Calculated properties

compound & symmetry & case & functional & result \\
\hline
ordered CaSi1.25Ge0.75 & R3m, #160 & - & DFT (r2SCAN) & cell volume per atom 23.0 Å^3/atom \\
TaSi2 & - & (0001) film, about 9 Å thick, with Sn for the outermost Si & PW91 & density of states within about 0.2 eV of the Fermi energy 0.703 states/eV per atom \\